First-principles data

- BaSrHgSb$_{2}$ (space group Cmc2$_{1}$): r2SCAN+rVV10 electron effective mass along b 0.16 m₀, electron effective mass along the c axis 0.16 m₀, conduction-band effective mass along a 0.20 m₀